With DD-RSH-CAM, we obtain for Sb-site Ru in stibnite antimony(III) sulfide (Pnma) (4c site, 5-fold coordinated by sulfur, average site–S distance 2.70 Å) (remark: this charge state isn't settled) a Ru–S nearest-neighbour bond length for charge -1 of 2.26 Å, a Ru dopant offset from the lattice site at q = -1 of 0.30 Å, a Ru–S nearest-neighbour bond length for charge -3 of 2.33 Å and a Ru dopant offset from the lattice site at q = -3 of 0.36 Å.

With r2SCAN, we obtain for Zn-site Ru in zinc-blende ZnS (F-43m) a Ru–S nearest-neighbour bond length for charge +2 of 2.26 Å, a Ru dopant offset from the lattice site at q = +2 of 0.05 Å, a Ru–S nearest-neighbour bond length for charge +1 of 2.30 Å, a Ru dopant offset from the lattice site at q = +1 of 0.09 Å, a Ru–S nearest-neighbour bond length for charge -1 of 2.40 Å and a Ru dopant offset from the lattice site at q = -1 of 0.01 Å.